DFT results

- CaCo2Si2 (space group I4/mmm): r2SCAN meta-GGA n(Co 3d) per atom summed over filled states 8.1, occupied Co 3d band centre relative to E_F -2.03 eV, n(Si 3p) per atom summed over filled states 3.2, occupied Si 3p band centre relative to E_F -3.45 eV
- GaCr4V (space group C2/m, monoclinic): r2SCAN meta-GGA mean atomic volume 13.4 Å3/atom
- PuZnKCl6 (space group P-31c, trigonal): r²SCAN+rVV10 valence-band separation E_v1 − E_v2 within the VBM spin channel 0.00 eV, energy offset to the valence-band maximum of the other spin channel 2.45 eV
- CrNi9Ga2 (space group P4/mmm): r2SCAN meta-GGA (remark: metallic, and in good metals electrons carry most of the heat) B/G 2.13, longitudinal sound velocity v_L 6.03 km/s, transverse speed of sound 3.24 km/s, average speed of sound 3.62 km/s, T_D 485 K, minimum phonon thermal conductivity 1.4 W m⁻¹ K⁻¹
- Ir4Ca3Si4 (space group Immm, orthorhombic): r2SCAN meta-GGA formation energy from the elements -0.89 eV atom⁻¹
- NaHgF4 (space group C2/m): r2SCAN meta-GGA electron effective mass 6.80 m0
- ScFeCsF6 (space group C2, monoclinic): r²SCAN+U n(F 2p) per atom summed over filled states 5.7, fluorine 2p band centre (filled states only, valence band top at zero) -5.01 eV
- Pt4Mg4La3 (space group Immm, orthorhombic): r2SCAN meta-GGA electric field gradient V_zz at Mg -0.64 ×10²¹ V/m², quadrupole asymmetry parameter for magnesium 0.57, magnitude of the Mg quadrupole coupling constant 3.07 MHz, highest Mg NQR frequency 0.871 MHz